CCHCC* dissociation into CHCC* and C* on Ru(0001) | RPBE//rev-vdW-DF2 (remark: not checked against measurements) | surface reaction energy ΔE, each adsorbate in its own cell: -0.04 eV
loss of one I atom from adsorbed CH₃I to the Mo(321) surface, leaving CH₃* and I* | rev-vdW-DF2 (remark: not checked against measurements) | surface reaction energy ΔE, each adsorbate in its own cell: -2.38 eV
elementary step cyclo[C(CHCH₃)CHCHCHCH]* → cyclo[C(CHCH₂)CHCHCHCH]* + H* on the Ir(211) surface | r²SCAN+rVV10//rev-vdW-DF2 (remark: not checked against measurements) | surface reaction energy ΔE, each adsorbate in its own cell: -0.68 eV
amorphous SiO₂ surface with an OH density of 4.1 nm⁻², reaction C4H11O3Si* + H* → Si(nBu)(OH)3 at a full inhibitor layer of butyltrihydroxysilane (bound by Si(nBu)(OH)3 + H* → SiC4H11O2* + H2O; 2.8 per nm²), in-plane cell area 1.45 nm² | HSE06-D3(BJ)//r²SCAN+rVV10 (remark: r2SCAN+rVV10 missed its lab check on layers' densities and losses; one patch of a glass that a learned potential made; the slab has a lower form) | reaction energy with products adsorbed: 1.68 eV | ΔE_rxn to the separated products: 3.12 eV | energy required to desorb the gaseous product: 1.45 eV